DFT results

Calculations on the second transition state in the aqueous cleavage of the Ga-O bond of Ga(OH)2(H2O)-OGa(OH)2(H2O) (a cluster model of Ga2O3) by NH2OH (by its O) (3 further explicit waters, etchant at 1 mol/L, a path on which the metal first binds the new group; at this point: 2 H transfers) with B3LYP-D4/C-PCM yield a r(Ga–O_leaving) of 1.839 Å and a magnitude of the imaginary wavenumber of 770 cm-1.
Calculations on tetrakis(ethylmethylamido)hafnium adsorbed on β-Si3N4(0001) with 6.0 OH/nm² and 6.0 NH/nm² (1.50 nm² cell) with transition-state theory on rev-vdW-DF2//r2SCAN+rVV10 (remark: not checked against measurements; the slab has a lower form) yield an activation energy of non-dissociative desorption at 250 °C (Arrhenius) of 0.92 eV, a decadic logarithm of the molecular desorption rate constant in s⁻¹ at 150 °C of 9.3, a decadic logarithm of the molecular desorption rate constant in s⁻¹ at 250 °C of 11.5 and a decadic logarithm of the molecular desorption rate constant in s⁻¹ at 350 °C of 12.9.